## Ta-Nb compound Ta$_{5}$Nb$_{2}$, (101) thin film, about 10 Å thick ({710} on the underlying cubic axes), with Ti for the outermost Ta
DFT-PBEsol results
avg. NN distance r$_{NN}$: 2.744 Å
vertical height h between the lowest and highest atoms: 8.881 Å
substituent–host nearest-neighbor distance in the film: 2.696 Å

## Pd-Ni compound Pd$_{5}$Ni$_{7}$, (100) thin film, about 12 Å thick ({10-12} on the underlying hexagonal axes), with Pt for the outermost Pd
DFT-PBEsol results
avg. NN distance r$_{NN}$: 2.492 Å
vertical height h between the lowest and highest atoms: 10.27 Å
substituent–host nearest-neighbor distance in the film: 2.506 Å

## V7Mo2 (space group C2/m), (100) surface, 9.0 Å film
DFT-r2SCAN results
avg. NN distance r$_{NN}$: 2.509 Å
film thickness (nucleus to nucleus): 7.431 Å
minimum interatomic distance: 2.452 Å

## SmScO$_{3}$ (samarium scandium oxide) (space group Pnma), (1 0 0) surface, 8.6 Å film
DFT-PBEsol results
avg. NN distance r$_{NN}$: 2.083 Å
film thickness (nucleus to nucleus): 7.357 Å
minimum interatomic distance: 1.986 Å

## CaZnP (calcium zinc phosphide) (space group C2/m), (1 1 0) surface, 11.2 Å film
DFT-r2SCAN results
avg. NN distance r$_{NN}$: 2.569 Å
film thickness (nucleus to nucleus): 10.22 Å
minimum interatomic distance: 2.339 Å

## InGaNAs (space group Cm), (0 1 0) surface, 7.4 Å film
DFT-r2SCAN results
avg. NN distance r$_{NN}$: 2.103 Å
film thickness (nucleus to nucleus): 7.046 Å
minimum interatomic distance: 1.848 Å

## Sc$_{2}$Zr$_{2}$O$_{7}$ (scandium zirconium oxide) (space group C2/m), (1 1 0) surface, 10.6 Å film
DFT-HSE06 results
avg. NN distance r$_{NN}$: 1.989 Å
film thickness (nucleus to nucleus): 9.760 Å
minimum interatomic distance: 1.951 Å

## Ca5Ag (space group P4/mmm), (110) surface, 5.3 Å film
DFT-r2SCAN results
avg. NN distance r$_{NN}$: 3.369 Å
film thickness (nucleus to nucleus): 2.667 Å
minimum interatomic distance: 2.977 Å

## HfTi3Mn2 (space group P4/mmm), (101) surface, 8.6 Å film
DFT-r2SCAN results
remark: doubtful
avg. NN distance r$_{NN}$: 2.580 Å
film thickness (nucleus to nucleus): 8.080 Å
minimum interatomic distance: 2.397 Å

## YNbN2 (space group Pnma), (100) surface, 14.0 Å film
DFT-r2SCAN results
avg. NN distance r$_{NN}$: 2.100 Å
film thickness (nucleus to nucleus): 12.92 Å
minimum interatomic distance: 1.805 Å

## Sn5SSe4 (space group C2/m), (100) surface, 12.1 Å film
DFT-r2SCAN results
avg. NN distance r$_{NN}$: 2.734 Å
film thickness (nucleus to nucleus): 11.83 Å
minimum interatomic distance: 2.624 Å

## MgB (magnesium boride) (space group R$\bar{3}$m), (11$\bar{2}$0) surface, 6.2 Å film
DFT-r2SCAN results
avg. NN distance r$_{NN}$: 2.028 Å
film thickness (nucleus to nucleus): 5.015 Å
minimum interatomic distance: 1.603 Å

## Ba$_{2}$Y$_{2}$Bi$_{2}$S (barium yttrium bismuth sulfide) (space group I4/mmm), (1 0 0) surface, 7.7 Å film
DFT-r2SCAN results
avg. NN distance r$_{NN}$: 2.976 Å
film thickness (nucleus to nucleus): 5.607 Å
minimum interatomic distance: 2.611 Å

## Ti-Zn-Ga compound TiZnGa (space group P6$_{3}$/mmc), (11$\bar{2}$0) surface, 4.2 Å film
DFT-r2SCAN results
avg. NN distance r$_{NN}$: 2.700 Å
film thickness (nucleus to nucleus): 2.627 Å
minimum interatomic distance: 2.693 Å

## TaWMo, (100) film, about 13 Å thick, with Nb for the outermost Mo
DFT-PBEsol results
avg. NN distance r$_{NN}$: 2.678 Å
vertical height h between the lowest and highest atoms: 11.17 Å
substituent–host nearest-neighbor distance in the film: 2.606 Å

## Zr-Ru-Rh compound Zr$_{4}$RuRh (space group P4/mmm), (1 1 0) surface, 6.9 Å film
DFT-r2SCAN results
avg. NN distance r$_{NN}$: 2.732 Å
film thickness (nucleus to nucleus): 4.599 Å
minimum interatomic distance: 2.701 Å

## V-Ir-Zn compound V$_{2}$Ir$_{3}$Zn (space group P4/mmm), (1 0 1) surface, 10.7 Å film
DFT-r2SCAN results
avg. NN distance r$_{NN}$: 2.499 Å
film thickness (nucleus to nucleus): 9.710 Å
minimum interatomic distance: 2.358 Å

## CaCl2 (space group P42/mnm), (101) surface, 10.4 Å film
DFT-HSE06 results
avg. NN distance r$_{NN}$: 2.701 Å
film thickness (nucleus to nucleus): 8.961 Å
minimum interatomic distance: 2.653 Å

## PbCdSn2Te4 (space group C2/m), (010) surface, 6.6 Å film
DFT-r2SCAN results
avg. NN distance r$_{NN}$: 2.892 Å
film thickness (nucleus to nucleus): 4.578 Å
minimum interatomic distance: 2.707 Å

## PtNb$_{2}$S$_{6}$ (platinum niobium sulfide) (space group C2/m), 2D sheet, 1 layer
r²SCAN+D3(BJ) results
avg. NN distance r$_{NN}$: 2.398 Å
vertical height h between the lowest and highest atoms: 3.644 Å
a: 3.275 Å
b-axis length: 18.10 Å

## MnGaSi (space group I4/mmm), (110) surface, 8.3 Å film
DFT-r2SCAN results
remark: doubtful
avg. NN distance r$_{NN}$: 2.389 Å
film thickness (nucleus to nucleus): 6.446 Å
minimum interatomic distance: 2.329 Å

## Ga$_{2}$Al$_{2}$NP$_{3}$ (space group P3m1), (11$\bar{2}$0) surface, 5.5 Å film
DFT-PBEsol results
avg. NN distance r$_{NN}$: 2.154 Å
film thickness (nucleus to nucleus): 4.305 Å
minimum interatomic distance: 1.841 Å

## TiRu5Si4 (space group P4/mmm), (101) surface, 5.8 Å film
DFT-r2SCAN results
avg. NN distance r$_{NN}$: 2.385 Å
film thickness (nucleus to nucleus): 4.965 Å
minimum interatomic distance: 2.347 Å

## Cs2In2As2O (space group C2/m), (110) surface, 12.1 Å film
DFT-HSE06 results
avg. NN distance r$_{NN}$: 2.556 Å
film thickness (nucleus to nucleus): 11.66 Å
minimum interatomic distance: 2.027 Å

## PbCdSTe (space group R3m), (11$\bar{2}$0) surface, 4.2 Å film
DFT-r2SCAN results
avg. NN distance r$_{NN}$: 2.626 Å
film thickness (nucleus to nucleus): 2.789 Å
minimum interatomic distance: 2.514 Å

## FeCo$_{3}$Ge (iron cobalt germanide) (space group Cmcm), (1 1 0) surface, 7.6 Å film
DFT-PBEsol results
avg. NN distance r$_{NN}$: 2.353 Å
film thickness (nucleus to nucleus): 6.745 Å
minimum interatomic distance: 2.197 Å

## YSc2N3 (space group P4/nmm), (100) surface, 4.9 Å film
DFT-r2SCAN results
avg. NN distance r$_{NN}$: 2.150 Å
film thickness (nucleus to nucleus): 3.291 Å
minimum interatomic distance: 2.058 Å

## NaTl$_{2}$CrCl$_{6}$ (sodium thallium chromium chloride) (space group P$\bar{3}$m1), (10$\bar{1}$0) surface, 17.9 Å film
DFT-HSE06 results
avg. NN distance r$_{NN}$: 2.558 Å
film thickness (nucleus to nucleus): 16.13 Å
minimum interatomic distance: 2.333 Å

## AgSb2F12 (space group P-1), sheet, 1 layer
r²SCAN+D3(BJ) results
avg. NN distance r$_{NN}$: 1.912 Å
vertical height h between the lowest and highest atoms: 7.524 Å
a: 5.061 Å
b-axis length: 5.431 Å

## Ru-Ni-Al compound Ru$_{4}$NiAl$_{5}$ (space group P4/mmm), (1 0 1) surface, 11.7 Å film
DFT-r2SCAN results
avg. NN distance r$_{NN}$: 2.498 Å
film thickness (nucleus to nucleus): 10.78 Å
minimum interatomic distance: 2.395 Å

## TiRh, (001) film, about 8 Å thick, with Au for the outermost Rh
DFT-PBEsol results
avg. NN distance r$_{NN}$: 2.559 Å
vertical height h between the lowest and highest atoms: 6.972 Å
substituent–host nearest-neighbor distance in the film: 2.574 Å

## LiSnBr$_{3}$ (lithium tin bromide) (space group R3c), (11$\bar{2}$0) surface, 14.4 Å film
DFT-PBEsol results
avg. NN distance r$_{NN}$: 2.654 Å
film thickness (nucleus to nucleus): 13.47 Å
minimum interatomic distance: 2.525 Å